DFT results

Formula; Symmetry; Functional; Remark; Energy of mixing from TiZnGa2 and TiCuGa2 in the P4/mmm structure [meV/atom]
monoclinic Ti3Zn2CuGa6; C2/m; DFT (LDA); doubtful: it includes the strain energy of another functional's geometry; -9.536